DFT results

Crystal & Symmetry & Method & Result \\
\hline
SrCaGe$_2$ & Pmc2$_1$, #26 & r²SCAN & shear modulus 33.5 GPa; modulus of elasticity in tension 81.1 GPa; Poisson coefficient 0.21; calculated density 4.24 g/cm³; bulk modulus 46.3 GPa; universal anisotropy 0.16 \\
Ba$_6$Mo$_3$O$_{14}$ & P3, #143 & r2SCAN+U shifted to the HSE06 gap & refractive index extrapolated to infinite wavelength 2.04; high-frequency dielectric constant ε$_∞$ 4.15; refractive index at 589 nm 2.06; Δn (long-wavelength limit) 0.061; refractive-index anisotropy at 589 nm 0.028; photon energy hν at the 1 per micron onset of direct absorption 1.41 eV \\
Sc$_2$ZrN$_3$ & P-3m1, #164 & r²SCAN & reflectivity (450 nm) 20 %; reflectivity (550 nm) 4 %; reflectivity (633 nm) 43 %; reflectivity (650 nm) 56 % \\
ZrTi3N4 & Cmmm & r²SCAN & n(Zr 4d) per atom summed over filled states 2.4; E$_F$-referenced center of mass of the occupied Zr 4d partial DOS -4.75 eV; n(Ti 3d) per atom summed over filled states 2.5; E$_F$-referenced center of mass of the occupied Ti 3d partial DOS -3.85 eV; n(N 2p) per atom summed over filled states 4.2; E$_F$-referenced center of mass of the occupied N 2p partial DOS -5.42 eV \\